{"compound": "the reaction NH3* → NH2* + H* on Mo(110) precovered with 2.3 (EtCp) per nm²", "system": "1.75 nm² cell", "method": "optB88-vdW//rev-vdW-DF2", "remark": "the same calculation in rev-vdW-DF2 missed its lab check on clean surfaces' barriers; any barrier to entering the layer is left out", "transition-state energy relative to the gas-phase reactant [eV]": 0.08}
{"compound": "CH3OH(ads) → CH3O(ads) + H(ads) on Ru(0001) at a CH3 precoverage of 5.9 nm⁻²", "system": "in-plane cell area 1.02 nm²", "method": "RPBE//rev-vdW-DF2", "remark": "any barrier to entering the layer is left out", "transition-state energy relative to the gas-phase reactant [eV]": 0.79}
{"compound": "reaction IrCp(CO)2* → Ir(cyclo[CCHCHCHCH])(CO)2* + H* on Ir(211) precovered with 7.7 CO per nm²", "system": "in-plane cell area 1.82 nm²", "method": "rev-vdW-DF2", "remark": "this method missed its lab check on clean surfaces' barriers", "transition-state energy relative to the gas-phase reactant [eV]": -2.02, "difference in gas-referenced transition-state energy between the covered and clean surfaces (covered − clean) [eV]": 2.15}